Relaxed structures from a DFT study of one Pb atom on free-standing monolayer 1H-MoS2 with two neighbouring empty S columns

They can include metastable forms and reference structures, such as a clean host or a free molecule. Learned potentials proposed many of the starting structures, and made any amorphous part.

A slab (Mo27PbS50), relaxed in r2SCAN+rVV10:
78
Lattice="14.2758 8.2421 0 -14.2758 8.2421 0 0 0 17" pbc="T T F"
S 0.734 4.018 6.513
S -5.551 4.119 6.507
S -2.342 4.068 6.492
S 3.926 4.066 6.508
S 7.135 4.125 6.492
S 2.379 6.842 6.494
S -7.199 6.877 6.512
S -3.981 6.861 6.495
S -0.798 6.864 6.491
S 5.57 6.869 6.497
S 8.808 6.901 6.493
S -8.809 9.605 6.517
S -5.577 9.617 6.493
S -2.376 9.628 6.479
S 0.806 9.62 6.483
S 3.969 9.634 6.498
S 7.182 9.63 6.503
S 10.472 9.635 6.495
S -3.934 12.381 6.477
S -0.729 12.435 6.465
S 5.514 12.386 6.518
S 2.314 12.452 6.498
S -2.163 15.183 6.474
S 2.101 1.226 6.552
S -10.487 6.909 6.552
Mo -2.181 2.293 8.039
Mo 5.54 5.026 8.046
Mo -5.578 7.783 8.05
Mo -2.386 7.793 8.041
Mo 0.794 7.783 8.04
Mo 3.969 7.786 8.045
Mo 7.187 7.789 8.044
Mo 10.452 7.801 8.033
Mo -7.171 10.533 8.047
Mo -3.963 10.547 8.034
Mo 8.791 10.53 8.049
Mo -0.774 10.551 8.027
Mo 2.363 10.559 8.046
Mo -5.518 13.295 8.032
Mo -2.32 13.309 8.015
Mo 0.754 13.423 8.035
Mo -0.509 15.824 7.991
Mo 3.868 2.25 8.075
Mo 0.571 2.258 8.096
Mo -7.158 5.041 8.062
Mo -3.957 5.023 8.05
Mo -0.794 5.027 8.058
Mo 2.355 5.002 8.054
Mo -12.123 7.707 8.123
Mo -8.8 7.791 8.076
Mo 5.562 10.539 8.056
Mo 3.897 13.311 8.072
S -5.546 4.112 9.602
S -2.341 4.07 9.609
S 0.747 4.08 9.628
S 3.939 4.098 9.6
S 7.149 4.134 9.589
S -10.447 6.883 9.643
S -7.177 6.877 9.613
S -3.973 6.867 9.598
S -0.799 6.881 9.599
S 2.377 6.856 9.596
S 5.572 6.87 9.591
S 8.816 6.891 9.578
S -8.781 9.626 9.607
S -5.564 9.628 9.591
S -2.372 9.639 9.586
S 0.793 9.623 9.59
S 3.96 9.629 9.599
S 7.184 9.617 9.598
S 10.495 9.619 9.577
S -3.926 12.39 9.58
S -0.745 12.426 9.582
S 2.292 12.437 9.606
S 5.521 12.373 9.61
S -2.143 15.149 9.585
S 2.193 1.301 9.66
Pb -0.612 0.995 10.535

A slab (Mo27PbS50), relaxed in r2SCAN+rVV10:
78
Lattice="14.2758 8.2421 0 -14.2758 8.2421 0 0 0 17" pbc="T T F"
S -2.336 4.018 6.497
S 3.914 4.05 6.516
S -5.542 4.128 6.481
S -0.792 6.822 6.516
S 2.356 6.809 6.51
S 5.541 6.843 6.492
S -10.431 6.866 6.513
S -7.161 6.879 6.493
S -3.949 6.86 6.496
S 8.757 6.884 6.476
S 12.069 7.018 6.473
S -8.792 9.606 6.507
S -5.541 9.629 6.495
S -2.345 9.644 6.501
S 0.792 9.615 6.506
S 3.952 9.603 6.494
S 7.151 9.61 6.478
S 10.405 9.632 6.463
S -7.135 12.356 6.49
S -3.895 12.417 6.492
S 2.353 12.419 6.492
S 5.545 12.359 6.491
S -0.695 12.491 6.494
S 0.74 3.945 6.551
S -12.165 9.444 6.552
Mo -2.275 2.182 8.034
Mo -7.139 5.035 8.039
Mo -3.95 5.007 8.044
Mo 5.537 5.005 8.045
Mo 8.756 5.055 8.03
Mo -5.549 7.784 8.043
Mo 3.952 7.759 8.048
Mo 7.153 7.776 8.032
Mo 10.367 7.818 8.014
Mo 13.451 8.132 7.99
Mo -7.153 10.525 8.044
Mo 2.372 10.542 8.049
Mo 5.556 10.519 8.04
Mo 8.75 10.536 8.026
Mo -3.937 10.569 8.043
Mo -0.761 10.587 8.048
Mo -2.292 13.391 8.032
Mo 0.895 13.445 8.04
Mo 0.613 2.131 8.123
Mo -0.799 4.959 8.071
Mo 2.347 4.965 8.075
Mo -12.036 7.605 8.097
Mo -8.767 7.778 8.053
Mo -2.368 7.787 8.054
Mo 0.787 7.762 8.06
Mo -10.393 10.464 8.074
Mo 3.956 13.28 8.058
S -2.359 4.007 9.604
S 0.738 3.994 9.642
S -5.545 4.114 9.588
S 3.947 4.065 9.605
S -10.369 6.846 9.629
S -0.8 6.835 9.608
S 2.367 6.828 9.611
S 5.557 6.849 9.589
S -7.15 6.871 9.595
S -3.957 6.855 9.597
S 8.768 6.886 9.578
S 12.05 7.052 9.583
S -8.757 9.602 9.599
S -5.539 9.63 9.589
S 0.789 9.622 9.6
S 3.961 9.606 9.597
S 7.162 9.608 9.584
S 10.388 9.623 9.581
S -2.356 9.652 9.597
S 5.56 12.349 9.599
S -7.121 12.364 9.587
S -3.899 12.429 9.576
S 2.354 12.418 9.609
S -0.698 12.516 9.576
S -12.051 9.49 9.66
Pb 0.555 15.461 10.537

A slab (Mo27PbS50), relaxed in r2SCAN+rVV10:
78
Lattice="14.2758 8.2421 0 -14.2758 8.2421 0 0 0 17" pbc="T T F"
S 0.511 0.547 6.52
S 0.908 3.991 6.546
S -5.543 4.13 6.476
S -2.286 4.051 6.473
S 7.156 4.143 6.54
S -0.752 6.841 6.49
S 2.424 6.832 6.538
S -7.205 6.925 6.522
S -3.97 6.853 6.484
S 5.595 6.885 6.526
S 8.827 6.904 6.523
S -10.468 7.078 6.519
S -5.574 9.621 6.518
S -2.383 9.593 6.488
S 0.818 9.605 6.495
S 3.973 9.641 6.496
S 7.178 9.64 6.489
S 10.483 9.631 6.494
S -0.823 12.341 6.454
S -3.96 12.352 6.511
S 5.502 12.433 6.488
S 2.29 12.463 6.479
S -2.21 15.071 6.467
S 3.966 4.084 6.594
S -8.81 9.662 6.581
Mo -2.184 2.271 8.02
Mo -3.928 5.006 8.015
Mo -0.74 4.991 8.037
Mo -7.154 5.066 8.034
Mo -2.369 7.756 8.034
Mo -0.788 10.495 8.042
Mo 8.797 10.539 8.02
Mo 2.375 10.572 8.041
Mo 5.561 10.576 8.034
Mo 0.612 13.295 8.035
Mo 3.876 13.381 8.026
Mo -0.506 15.534 8.013
Mo 0.832 2.291 8.149
Mo 2.405 5.019 8.135
Mo 5.587 5.069 8.104
Mo -8.8 7.841 8.105
Mo -5.562 7.779 8.057
Mo 0.824 7.776 8.057
Mo 4 7.811 8.072
Mo 7.205 7.82 8.058
Mo 10.477 7.813 8.053
Mo -11.982 8.133 8.064
Mo -7.134 10.55 8.101
Mo -3.959 10.516 8.063
Mo -2.357 13.244 8.073
Mo -5.506 13.298 8.076
Mo 3.968 2.33 8.204
S -2.302 4.034 9.569
S -5.529 4.121 9.568
S 7.183 4.155 9.643
S -3.95 6.826 9.585
S -0.78 6.843 9.586
S -10.481 6.933 9.615
S -7.165 6.873 9.612
S 2.408 6.899 9.64
S 5.613 6.927 9.629
S 8.837 6.924 9.6
S -5.536 9.599 9.627
S -2.367 9.575 9.602
S 0.818 9.616 9.597
S 10.495 9.644 9.564
S 3.982 9.673 9.599
S 7.191 9.669 9.585
S -3.951 12.348 9.632
S -0.803 12.325 9.641
S 5.5 12.426 9.564
S 2.301 12.469 9.576
S -2.174 15.123 9.643
S 0.745 4.103 9.704
S 4.019 4.174 9.711
S -8.706 9.655 9.702
S 2.338 1.488 9.757
Pb 0.963 15.31 10.546

A slab (Mo27PbS50), relaxed in r2SCAN+rVV10:
78
Lattice="14.2758 8.2421 0 -14.2758 8.2421 0 0 0 17" pbc="T T F"
S 12.047 7.043 6.446
S -2.328 4.105 6.532
S 3.978 4.128 6.503
S -5.534 4.191 6.531
S 7.211 4.167 6.482
S -3.932 6.902 6.524
S 5.593 6.905 6.489
S 8.796 6.945 6.475
S -8.675 9.631 6.503
S 0.842 9.616 6.529
S 4.002 9.619 6.517
S -5.466 9.652 6.5
S -2.292 9.651 6.507
S 7.176 9.676 6.501
S 10.393 9.713 6.486
S -3.84 12.446 6.49
S 2.466 12.399 6.508
S 5.571 12.413 6.542
S -0.634 12.498 6.517
S 0.775 3.89 6.588
S -0.757 6.823 6.552
S 2.389 6.798 6.551
S -7.172 6.932 6.558
S -10.48 6.953 6.617
S -13.356 8.68 6.553
Mo 5.605 5.075 8.032
Mo 8.813 5.106 8.02
Mo 7.192 7.831 8.039
Mo 10.39 7.886 8.031
Mo 13.349 8.261 8.039
Mo -7.052 10.574 8.038
Mo -3.872 10.595 8.044
Mo -2.242 13.417 8.029
Mo -2.337 2.303 8.085
Mo 2.401 4.934 8.104
Mo -0.764 4.975 8.123
Mo -7.123 5.082 8.094
Mo -3.938 5.076 8.088
Mo -5.518 7.831 8.076
Mo -2.337 7.81 8.079
Mo 0.821 7.772 8.086
Mo 4.004 7.776 8.065
Mo -8.756 7.876 8.12
Mo 2.43 10.52 8.083
Mo -10.135 10.611 8.085
Mo -0.717 10.589 8.065
Mo 5.587 10.555 8.078
Mo 8.759 10.59 8.066
Mo 1.027 13.346 8.096
Mo 4 13.3 8.125
Mo 0.407 2.165 8.182
Mo -12.269 7.277 8.187
S -5.529 4.168 9.635
S 4.05 4.154 9.645
S 7.232 4.181 9.577
S 2.41 6.827 9.618
S -7.133 6.927 9.637
S -3.935 6.915 9.639
S -0.766 6.862 9.639
S 5.617 6.892 9.599
S 8.801 6.93 9.578
S 12.012 7.018 9.593
S 0.828 9.627 9.626
S 4.01 9.602 9.633
S 7.187 9.643 9.618
S -5.464 9.687 9.604
S -2.31 9.678 9.615
S 10.379 9.672 9.635
S -3.848 12.462 9.564
S -0.676 12.504 9.609
S 0.791 3.967 9.724
S -2.358 4.093 9.663
S -10.432 6.922 9.714
S -8.604 9.673 9.652
S 2.442 12.366 9.691
S 5.597 12.378 9.657
S -13.666 8.457 9.848
Pb -11.409 9.794 10.554
